Cl diffusion along the coincidence interface of Cu(001) with TiN(001) (coincidence-site match of 13:9 surface cells, θ = 33.7°, TiN strain 1.5%, 1.5%) was studied in r²SCAN (remark: this method missed its lab check; an idealized interface), where its substitutional chlorine energy relative to the most stable chlorine state there equals 0.10 eV, its energy of the Cl_Cu–V_Cu pair relative to the most stable Cl state there equals 0.00 eV and its ΔE_int for Cl (interstitial or interstitialcy, relative to the most stable Cl state there) equals 0.63 eV.